Simulation summary

Fr4VS4 [P42/nmc] was studied in r2SCAN+rVV10, where its VB effective density of states at 300 K equals 8.9e+19 per cm³, its separation of the two highest valence bands in the VBM spin channel equals 0.00 eV and its splitting between the highest spin-up and highest spin-down valence states equals 1.54 eV.
Within r2SCAN+rVV10, Rb3Y3PuS8 [R-3m] is found to have a VB effective density of states at 300 K of 7.5e+19 per cm³, a separation of the two highest valence bands in the VBM spin channel of 0.00 eV and a splitting between the highest spin-up and highest spin-down valence states of 0.47 eV.
Within r2SCAN+U+rVV10, CsNaMoBr6 [P312] is found to have a VB effective density of states at 300 K of 2.4e+20 per cm³, a separation of the two highest valence bands in the VBM spin channel of 0.13 eV and a splitting between the highest spin-up and highest spin-down valence states of 0.28 eV.
Ba2AgF6 [Cmce] was studied in r2SCAN, where its VB effective density of states at 300 K equals 9.4e+20 per cm³, its separation of the two highest valence bands in the VBM spin channel equals 0.00 eV and its splitting between the highest spin-up and highest spin-down valence states equals 0.24 eV.